Computed values

Formula, System, Theory, Remark, Zn 1s BE shift (initial state only) vs. mean Zn BE of the defect-free film [eV], Defect-induced initial-state shift in the Zn 1s binding energy of the same atom [eV]
low-density a-InGaZnO4 (ρ = 5.24 g/cm³), "Zn atom (bonded to 4 O; 2.98 Å from the defect) at an O vacancy holding one H (charge +1; as H on metal; the missing O was bonded to 1 In, 1 Ga and 1 Zn; nearest metals Zn at 1.8 Å, In at 2.0 Å, Ga at 2.8 Å, Zn at 3.0 Å and Zn at 3.3 Å)", r2SCAN, "not checked against measurements; a learned potential made the glass; the structure isn't a minimum in HSE06; without the cell's charged background, about 0.2 eV higher per unit of positive charge; with the core hole its sign may differ", 0.25, -0.01